First-principles data

Q: What does ωB97M(2)//PBE0-D3(BJ) give for the gas-phase reaction TaCl2(NMe2)3 → TaCl2(NMe2)2 + NMe2 (remark: not checked against measurements)?
A: The bond dissociation enthalpy (BDE) at 298 K is 297.8 kJ mol⁻¹.

Task: estimate the PBE0-D3(BJ) result for the gas-phase reaction Ru(C2Me2)(CO)4 → Ru(C2Me2)(CO)3 + CO (C2Me2: 2-butyne) (remark: this method missed its lab check).
Answer: bond dissociation enthalpy (BDE) at 298 K 92.1 kJ mol⁻¹ and reaction entropy change at 298 K, 1 bar 160 J/(mol K)

Task: estimate the ωB97M-V//PBE0-D3(BJ) result for the gas-phase reaction AlH2(OiPr) → AlH2 + OiPr (remark: not checked against measurements).
Answer: bond dissociation enthalpy (BDE) at 298 K 492.9 kJ mol⁻¹, reaction free energy at 298 K and 1 bar 444 kJ mol⁻¹, reaction free energy at 500 K and 1 bar 410 kJ mol⁻¹ and reaction free energy at 700 K and 1 bar 376 kJ mol⁻¹

Q: What does PBE0-D3(BJ) give for the gas-phase reaction W(OMe)5 → W(OMe)4 + OMe (remark: not checked against measurements)?
A: The bond dissociation enthalpy (BDE) at 298 K is 301.6 kJ mol⁻¹ and the reaction entropy change at 298 K, 1 bar is 158 J/(mol K).